| crystal | symmetry | system | theory | remark | result | measured |
|---|---|---|---|---|---|---|
| monoclinic Ni4GeSi | P21/m | (001) slab | r²SCAN | - | hydrogen adsorption energy calculated with the r²SCAN functional -0.51 eV; chlorine adsorption energy calculated with the r²SCAN functional -1.22 eV; r2SCAN adsorption energy of H relative to that of Cl 0.71 eV | - |
| tetragonal Cu8PbCa7O16 | P4/mmm | - | HSE06 | - | atomic volume 12 Å³ per atom | - |
| tetragonal ThCo2La2SrO8 | P4/mmm | - | HSE06 | - | theoretical E_g 2.9 eV | - |
| orthorhombic VFe2Si | Ama2 | - | r²SCAN | - | maximum atomic magnetic moment μ_max 2.47 Bohr magnetons; saturation magnetization 0.91 T; spin polarization ratio at the Fermi energy (absolute value) 11 %; min(E_non-FM) − E_FM 14 meV per magnetic atom | - |
| orthorhombic In4IrSr | Pmma | (101) slab | r²SCAN | - | workfunction 3.5 eV | - |
| triclinic MoSnO4F2 | P-1 | - | r2SCAN+rVV10 | - | atomic volume 13 Å³ per atom | - |
| monoclinic V2Ca4O9 | P21/c | - | r²SCAN | - | atomic volume 14 Å³ per atom | - |
| monoclinic FeKO2 | C2/c | - | r2SCAN+U | - | calculated density 2.98 g/cc; decomposition energy (negative if stable) 174 meV atom⁻¹ | - |
| CaIn2O4 | Fd-3m | (311) surface | r²SCAN | - | E_surf 1.3 J m⁻² | - |
| rhombohedral ScBiY2O6 | R-3 | (0001) slab | r²SCAN | with the H2O split | E_ads(H2O) -0.57 eV | - |
| monoclinic W2Nb3Si3C | C2/m | - | r2SCAN+rVV10 | - | net magnetization 0.0 μ_B/atom | - |
| VO2 | P21/c | - | HSE06 | - | theoretical E_g 2.2 eV | optical gap = 0.6 eV (monoclinic M1) |
| Y2CoAl | P63/mmc | - | r²SCAN | the magnetic order is undecided | net magnetization 0.0 μ_B/atom | - |
| orthorhombic LuLaO3 | - | - | r²SCAN | - | electronic contribution to the dielectric constant from r2SCAN 4.36 | - |
| triclinic Co4(HPO2Cl)(H2PO2)3Cl4·4H2O | P1 | - | r2SCAN+U+rVV10 | - | atomic volume 12 Å³ per atom | - |
| FeIr2Zn2 | I4/mmm | - | r²SCAN | - | formation energy -0.2 eV/atom | - |
| tetragonal CaSrO2 | P4/mmm | (001) slab | r²SCAN | - | E_surf 0.7 J m⁻² | - |
| SrGe2 | P63mc | - | r2SCAN+rVV10 | - | net magnetization 0.0 μ_B/atom | - |
| orthorhombic RuNbGe | Pnma | - | r²SCAN | - | G 82 GPa; E 218 GPa | - |
| orthorhombic Al2ZnMgAs2Te2 | Pmc21 | (010) slab | r²SCAN | - | E_surf 0.3 J m⁻² | - |
| monoclinic In17CuSb6S36 | Pm | - | HSEsol | - | net magnetization 0.0 μ_B/atom | - |
| orthorhombic CoTiP | Pnma | - | r²SCAN | - | atomic volume 12 Å³ per atom | - |
| tetragonal Bi2Os2Hf3 | I4/mmm | - | r²SCAN | - | bulk modulus K 60 GPa | - |
| trigonal Ti6N7 | P-3m1 | - | r²SCAN | - | bulk modulus K 287 GPa | - |